r²SCAN predicts that orthorhombic LaMgTiN$_3$ (Pna2$_1$) has a net magnetic moment μ of 0.00 Bohr magnetons per atom.
r2SCAN+rVV10 predicts that CoCu2GeAs3 (P-1) has a net magnetic moment μ of 0.00 Bohr magnetons per atom.
r2SCAN+U gives tetragonal Mg$_3$CoFe$_8$O$_{16}$ (I-42d) a net magnetic moment μ of 1.32 Bohr magnetons per atom.
r2SCAN+U predicts that monoclinic CrP$_2$O$_7$ (P2$_1$) has a net magnetic moment μ of 0.20 Bohr magnetons per atom.